DFT results

At the DFT (PBEsol) level, PtCoNi₂Ge₂Si₂ in No. 6 (-0.5% equibiaxial strain in (010)) shows an a-axis length of 5.255 Å, a unit-cell parameter b of 3.440 Å, a c lattice constant of 5.788 Å, a crystallographic density Dx of 9.092 g/cm3, an average nearest-neighbor distance ⟨dNN⟩ of 2.309 Å and a shortest Ni–neighbor distance in the first coordination shell of 2.271 Å.
At the DFT (PBE) level, ordered PbS₀.₈Se₀.₂ in No. 12 shows an a-axis length of 14.19 Å, a unit-cell parameter b of 4.277 Å, a c lattice constant of 10.48 Å, a crystallographic density Dx of 7.459 g/cm3, an average nearest-neighbor distance ⟨dNN⟩ of 3.005 Å and a lattice angle β of the conventional cell of 119.5 degrees.
According to r2SCAN meta-GGA, the Ti-Ta-Ru-Co compound TiTaRuCo₅ in No. 25 (+1% equibiaxial strain in (100)) has an a-axis length of 3.660 Å, a unit-cell parameter b of 3.592 Å, a c lattice constant of 7.324 Å, a crystallographic density Dx of 10.77 g/cm3, an average nearest-neighbor distance ⟨dNN⟩ of 2.531 Å and a shortest Ti–neighbor distance in the first coordination shell of 2.510 Å.
At the DFT (PBEsol) level, ordered In₀.₅Al₁.₅O₃ in No. 146 (+2.4% equibiaxial strain in (0001)) shows an a-axis length of 5.084 Å, a c lattice constant of 13.13 Å, a crystallographic density Dx of 4.946 g/cm3, an average nearest-neighbor distance ⟨dNN⟩ of 1.925 Å, a shortest In–neighbor distance in the first coordination shell of 2.092 Å and a longest In–neighbour distance in the first coordination sphere of 2.303 Å.
According to DFT (PBE), Rh₄V₄Si₆Ge in No. 139 has an a-axis length of 12.54 Å and a c lattice constant of 5.282 Å.
At the DFT (PBEsol) level, Pb2ZrTiO6 in P4mm shows an a-axis length of 3.994 Å, a c lattice constant of 8.414 Å, a crystallographic density Dx of 8.035 g/cm3 and an average nearest-neighbor distance ⟨dNN⟩ of 2.066 Å.
At the DFT (PBE) level, the lithium zirconium molybdenum oxide Li₂ZrMoO₆ in No. 146 (under 5 GPa pressure) shows an a-axis length of 5.138 Å, a c lattice constant of 13.85 Å, a crystallographic density Dx of 4.674 g/cm3, an average nearest-neighbor distance ⟨dNN⟩ of 1.923 Å, a shortest Zr–neighbor distance in the first coordination shell of 1.990 Å and a longest Zr–neighbour distance in the first coordination sphere of 1.990 Å.
At the DFT (PBE) level, Rb5AgSe3 in P-62m shows an a-axis length of 9.291 Å, a c lattice constant of 5.129 Å, a crystallographic density Dx of 3.343 g/cm3 and an average nearest-neighbor distance ⟨dNN⟩ of 3.103 Å.
According to DFT (PBEsol), ZrTiSe4 in I-4m2 has an a-axis length of 5.179 Å, a c lattice constant of 10.49 Å, a crystallographic density Dx of 5.369 g/cm3, an average nearest-neighbor distance ⟨dNN⟩ of 2.557 Å, a shortest Ti–neighbor distance in the first coordination shell of 2.523 Å and a longest Ti–neighbour distance in the first coordination sphere of 2.590 Å.
According to DFT (PBEsol), SrLiSn in P63/mmc (+1% biaxial strain in the (0001) plane) has an a-axis length of 5.114 Å, a c lattice constant of 14.73 Å, a crystallographic density Dx of 4.247 g/cm3, an average nearest-neighbor distance ⟨dNN⟩ of 3.114 Å, a shortest Li–neighbor distance in the first coordination shell of 2.963 Å and a longest Li–neighbour distance in the first coordination sphere of 2.963 Å.
At the DFT (PBE) level, the Y-Fe-Al compound Y₂Fe₁₅Al₂ in No. 166 shows an a-axis length of 8.357 Å and a c lattice constant of 12.54 Å.
According to DFT (PBE), the tantalum titanium tungsten nitride Ta₃Ti₂WN₆ in No. 143 has an a-axis length of 5.174 Å, a c lattice constant of 5.753 Å, a crystallographic density Dx of 11.29 g/cm3, an average nearest-neighbor distance ⟨dNN⟩ of 2.050 Å, a shortest Ta–neighbor distance in the first coordination shell of 2.145 Å and a longest Ta–neighbour distance in the first coordination sphere of 2.170 Å.
According to DFT (PBE), the strontium zirconium iron oxide Sr₂ZrFeO₆ in No. 225 has an a-axis length of 7.933 Å, a crystallographic density Dx of 5.566 g/cm3, an average nearest-neighbor distance ⟨dNN⟩ of 2.093 Å, a shortest O–neighbor distance in the first coordination shell of 1.892 Å and a longest O–neighbour distance in the first coordination sphere of 2.075 Å.
According to DFT-LDA, Ga₃AlN₂AsP in No. 8 has an a-axis length of 7.050 Å, a unit-cell parameter b of 7.018 Å, a c lattice constant of 4.961 Å, a crystallographic density Dx of 5.008 g/cm3, an average nearest-neighbor distance ⟨dNN⟩ of 2.069 Å and a lattice angle β of the conventional cell of 90.07 degrees.
Measurements on LaRhIn (P-62m) find a = 7.61, c = 4.129 Å (Fe2P type). According to DFT (PBE), the La-Rh-In compound LaRhIn in No. 189 has an a-axis length of 7.694 Å, a c lattice constant of 4.144 Å, a crystallographic density Dx of 8.362 g/cm3 and an average nearest-neighbor distance ⟨dNN⟩ of 2.943 Å.
At the DFT (PBEsol) level, ordered CuCl₀.₇₅Br₀.₂₅ in No. 156 shows an a-axis length of 3.769 Å, a c lattice constant of 12.52 Å, a crystallographic density Dx of 4.749 g/cm3, an average nearest-neighbor distance ⟨dNN⟩ of 2.293 Å, a shortest Cu–neighbor distance in the first coordination shell of 2.243 Å and a longest Cu–neighbour distance in the first coordination sphere of 2.412 Å.
According to DFT (PBE), the Er-Mn-Fe compound Er₂Mn₁₇Fe₄ in No. 139 has an a-axis length of 8.364 Å and a c lattice constant of 8.637 Å.
According to PBE+D3(BJ), BiSb₃Te₆ in No. 160 (-4.5% equibiaxial strain in (0001)) has an a-axis length of 4.109 Å, a c lattice constant of 62.47 Å, a crystallographic density Dx of 7.306 g/cm3, an average nearest-neighbor distance ⟨dNN⟩ of 3.015 Å, a shortest Bi–neighbor distance in the first coordination shell of 3.031 Å and a longest Bi–neighbour distance in the first coordination sphere of 3.208 Å.
Experiment gives ScN (Fm-3m) at ambient pressure a density of 4.2 g/cm³. Experiment gives ScN (NaCl type, Fm-3m) at ambient pressure a = 4.505 Å. According to DFT (PBEsol), the scandium nitride ScN in No. 225 (under 16 GPa pressure) has an a-axis length of 4.369 Å, a crystallographic density Dx of 4.696 g/cm3, an average nearest-neighbor distance ⟨dNN⟩ of 2.184 Å and a ⟨d⟩ from the N site to its 6 NNs of 2.184 Å.
According to DFT (PBEsol), Zr5C2N3 in R-3m (+1.2% biaxial strain in the (0001) plane) has an a-axis length of 3.297 Å, a c lattice constant of 39.51 Å, a crystallographic density Dx of 6.995 g/cm3, an average nearest-neighbor distance ⟨dNN⟩ of 2.303 Å, a shortest C–neighbor distance in the first coordination shell of 2.304 Å and a longest C–neighbour distance in the first coordination sphere of 2.315 Å.
At the DFT (PBEsol) level, the barium hafnium tin oxide Ba₃HfSn₂O₉ in No. 123 (uniaxially strained by +0.5% along [110]) shows an a-axis length of 4.146 Å, a c lattice constant of 12.34 Å, a crystallographic density Dx of 7.608 g/cm3, an average nearest-neighbor distance ⟨dNN⟩ of 2.234 Å, a shortest O–neighbor distance in the first coordination shell of 2.053 Å and a longest O–neighbour distance in the first coordination sphere of 2.073 Å.
In experiments on unstrained MgO (periclase, cubic, Fm-3m), the density is 3.6 g/cm³. At the DFT (PBEsol) level, wurtzite MgO in P63mc (+0.8% uniaxial strain along [0001]) shows an a-axis length of 3.294 Å, a c lattice constant of 5.062 Å, a crystallographic density Dx of 2.814 g/cm3, an average nearest-neighbor distance ⟨dNN⟩ of 1.976 Å, a shortest Mg–neighbor distance in the first coordination shell of 1.976 Å and a longest Mg–neighbour distance in the first coordination sphere of 1.994 Å.
In experiments on unstrained NaNbO3 (lueshite, Pbcm), the density is 4.44 g/cm³. According to DFT (PBEsol), T1-phase NaNbO₃ (-3% equibiaxial strain in (001)) has an a-axis length of 7.489 Å, a unit-cell parameter b of 7.572 Å, a c lattice constant of 7.929 Å, a crystallographic density Dx of 4.842 g/cm3, an average nearest-neighbor distance ⟨dNN⟩ of 2.042 Å and a shortest Na–neighbor distance in the first coordination shell of 2.313 Å.
According to DFT (PBEsol), ordered TiGe₀.₅Si₁.₅ in No. 5 has an a-axis length of 4.816 Å, a unit-cell parameter b of 8.270 Å, a c lattice constant of 4.914 Å, a crystallographic density Dx of 4.918 g/cm3, an average nearest-neighbor distance ⟨dNN⟩ of 2.547 Å and a lattice angle β of the conventional cell of 119.3 degrees.